First-principles data

crystal; symmetry; method; remark; enthalpy of mixing ΔH_mix from the Pnma end members RbLiO and NaLiO [meV atom⁻¹]
RbNaLi2O2 (rubidium sodium lithium oxide); #31; DFT (PBEsol); doubtful: the cell and its end members may not have kept one structure; 46.73